DFT results

DFT (r2SCAN) predicts that GaIr2LaSi [P4/nmm, no. 129] has a N(EF) including spin-orbit coupling of 0.61 per eV per atom. DFT (r2SCAN) predicts that TaTi3N2 [Cmcm, no. 63] has a N(EF) including spin-orbit coupling of 0.41 per eV per atom and an atomization energy per atom with SOC of 6.51 eV/atom. r2SCAN+rVV10 predicts that MnRuSb6 [C2/m] has a N(EF) including spin-orbit coupling of 0.03 per eV per atom. DFT (r2SCAN) predicts that SnRuMnNb [F-43m, no. 216] has a N(EF) including spin-orbit coupling of 0.53 per eV per atom. DFT (r2SCAN) gives Sn4Rh2Sr [Pnma, no. 62] a N(EF) including spin-orbit coupling of 0.31 per eV per atom. DFT (r2SCAN) predicts that HgEu [Pm-3m, no. 221] has a N(EF) including spin-orbit coupling of 0.82 per eV per atom. DFT (r2SCAN) gives Os3UB2 [P6/mmm, no. 191] a N(EF) including spin-orbit coupling of 0.45 per eV per atom. DFT (r2SCAN) predicts that SnCo5Mg2B2 [P4/mbm, no. 127] has a N(EF) including spin-orbit coupling of 0.29 per eV per atom. DFT (r2SCAN) gives IrCaAs [I41md, no. 109] a N(EF) including spin-orbit coupling of 0.38 per eV per atom. DFT (r2SCAN) predicts that Ag6SbO6 [P-31c, no. 163] has a N(EF) including spin-orbit coupling of 0.35 per eV per atom. r2SCAN+rVV10 gives Sr2GeSbAs [P21/m, no. 11] a N(EF) including spin-orbit coupling of 0.12 per eV per atom. DFT (r2SCAN) predicts that GaZnAu2Sc4 [R-3m, no. 166] has a N(EF) including spin-orbit coupling of 0.62 per eV per atom. DFT (r2SCAN) gives LaPtP [P63/mmc] a N(EF) including spin-orbit coupling of 0.28 per eV per atom and an atomization energy per atom with SOC of 5.66 eV/atom. DFT (r2SCAN) gives Sn3PdHf5 [P63/mcm, no. 193] a N(EF) including spin-orbit coupling of 0.65 per eV per atom. DFT (r2SCAN) gives BiRh3Ca2 [R-3m, no. 166] a N(EF) including spin-orbit coupling of 0.54 per eV per atom. DFT (r2SCAN) gives In2Au7Sr2 [C2/m, no. 12] a N(EF) including spin-orbit coupling of 0.33 per eV per atom. DFT (r2SCAN) gives FeNi4Pt4 [I4/mmm] a N(EF) including spin-orbit coupling of 0.72 per eV per atom and an atomization energy per atom with SOC of 4.95 eV/atom. DFT (r2SCAN) predicts that Np3PbTl2O12 [R-3m, no. 166] has a N(EF) including spin-orbit coupling of 0.53 per eV per atom. DFT (r2SCAN) gives IrSrO3 [C2/c, no. 15] a N(EF) including spin-orbit coupling of 0.36 per eV per atom. DFT (r2SCAN) predicts that Al3RhNi2Hf3 [P-62m, no. 189] has a N(EF) including spin-orbit coupling of 0.50 per eV per atom and an atomization energy per atom with SOC of 5.53 eV/atom. r2SCAN+rVV10 gives ScAuRbTe3 [P21/m, no. 11] a N(EF) including spin-orbit coupling of 0.31 per eV per atom. DFT (r2SCAN) gives Rh6CaSiSb3 [P-6m2, no. 187] a N(EF) including spin-orbit coupling of 0.38 per eV per atom. DFT (r2SCAN) gives BiRh6Y12 [Im-3, no. 204] a N(EF) including spin-orbit coupling of 0.70 per eV per atom. DFT (r2SCAN) gives HfTa2Mn9 [R-3m] a N(EF) including spin-orbit coupling of 0.64 per eV per atom and an atomization energy per atom with SOC of 4.19 eV/atom. r2SCAN+rVV10 gives Ag2Te3Se4 [C2/c] a N(EF) including spin-orbit coupling of 0.34 per eV per atom. DFT (r2SCAN) gives W2Ir9Pt [P4/mmm] a N(EF) including spin-orbit coupling of 0.55 per eV per atom and an atomization energy per atom with SOC of 6.71 eV/atom. DFT (r2SCAN) gives Ga4Pt2PdBa [R-3m, no. 166] a N(EF) including spin-orbit coupling of 0.27 per eV per atom. DFT (r2SCAN) gives Ca4HgSn2 [R-3m] a N(EF) including spin-orbit coupling of 0.03 per eV per atom. DFT (r2SCAN) predicts that Cr8Nb3Ta [P3m1, no. 156] has a N(EF) including spin-orbit coupling of 0.88 per eV per atom and an atomization energy per atom with SOC of 4.40 eV/atom. DFT (r2SCAN) predicts that AuPd5 [Cmmm, no. 65] has a N(EF) including spin-orbit coupling of 1.49 per eV per atom. DFT (r2SCAN) gives Zn2Ir5GeB2 [P4/mbm, no. 127] a N(EF) including spin-orbit coupling of 0.12 per eV per atom. DFT (r2SCAN) predicts that TaNbCAs [P63mc] has a N(EF) including spin-orbit coupling of 0.31 per eV per atom.